First-principles data

- CdSe (Pmmn), (100) surface, 8.6 Å film: HISS theoretical minimum direct energy gap 2.583 eV [measured: bulk CdSe (P63mc): band gap 1.7 eV (300 K)]